Simulation summary

Formula	Symmetry	System	Functional	Remark	Result
BaTiGe	#129	under biaxial strain of -1.6% in the (001) plane	SevenNet-l3i5 (machine-learned potential)	-	E_strained − E_unstrained 2.571 meV per atom; mean in-plane stress (negative in compression) -0.854 GPa
alpha-zirconium monosilicide	-	under biaxial strain of -1.6% in the (001) plane	PET-MAD-S 1.6 (machine-learned potential)	-	E_strained − E_unstrained 8.384 meV per atom; mean in-plane stress (negative in compression) -4.903 GPa
YCI	-	two-dimensional (2D) nanosheet, +3% uniaxial strain along the shortest lattice vector	MACE-MPA-0 (machine-learned potential)	-	E_strained − E_unstrained 5.704 meV per atom; uniaxial stress (tension positive) 2.467 N/m
WMo	#47	under biaxial strain of -1.5% in the (100) plane	EAM (force field)	-	E_strained − E_unstrained 11.98 meV per atom; mean in-plane stress (negative in compression) -8.085 GPa
orthorhombic Sb2Se3	Pnma	+1% biaxial strain in the (100) plane	MACE-MPA-0+D3(BJ) (machine-learned potential)	-	E_strained − E_unstrained 0.994 meV per atom; mean in-plane stress (negative in compression) 0.573 GPa
Hf3Al3C5	#194	+1% biaxial strain parallel to (0001), zero out-of-plane strain	PBE	doubtful	E_strained − E_unstrained 3.956 meV per atom
zincblende cadmium telluride	#216	+2.4% biaxial strain parallel to (001), zero out-of-plane strain	SCAN	-	E_strained − E_unstrained 10.12 meV per atom; mean in-plane stress (negative in compression) 1.886 GPa
HfZrO4	I-4m2	+4.5% shear strain between [110] and [001]	optB88-vdW	-	E_strained − E_unstrained 1.976 meV per atom; shear stress τ 0.994 GPa
zirconium silicon sulfide	#129	under biaxial strain of -0.5% in the (001) plane	LDA	-	E_strained − E_unstrained 0.941 meV per atom; mean in-plane stress (negative in compression) -1.615 GPa
Ti6AlSiC4	P-6m2	+2% biaxial strain in the (0001) plane	r²SCAN+D3(BJ)-ATM	-	E_strained − E_unstrained 12.36 meV per atom; mean in-plane stress (negative in compression) 7.979 GPa
TiTaVSi6	#3	under biaxial strain of +2% in the (100) plane	PET-MAD-S 1.6 (machine-learned potential)	-	E_strained − E_unstrained 13.05 meV per atom; mean in-plane stress (negative in compression) 7.411 GPa
Sr3HfTiO7	#107	under biaxial strain of +2% in the (110) plane	PET-OMAD-S (machine-learned potential)	-	E_strained − E_unstrained 8.822 meV per atom; mean in-plane stress (negative in compression) 5.005 GPa
GaAl3N4	#115	under biaxial strain of -3.6% in the (110) plane	PBEsol+D3(BJ)	-	E_strained − E_unstrained 25.98 meV per atom; mean in-plane stress (negative in compression) -11.23 GPa
ZrNiGe2	#31	+2% biaxial strain parallel to (010), zero out-of-plane strain	MACE-MPA-0 (machine-learned potential)	-	E_strained − E_unstrained 8.710 meV per atom; mean in-plane stress (negative in compression) 3.940 GPa
CoPdSi2	#4	under uniaxial strain of -3% in the [010] direction	PET-OMat-S (machine-learned potential)	-	E_strained − E_unstrained 4.900 meV per atom; axial stress under uniaxial loading (tensile positive) -4.456 GPa
In6P5As	C222	+2.4% biaxial strain in the (001) plane	PBEsol	-	E_strained − E_unstrained 7.558 meV per atom; mean in-plane stress (negative in compression) 1.915 GPa